r2SCAN predicts that antiperovskite Mn3InN(111) surface has a work function of 4.5 eV. r2SCAN gives the (11-22) surface of MgRh6As4 (space group P-6m2) a work function of 4.4 eV.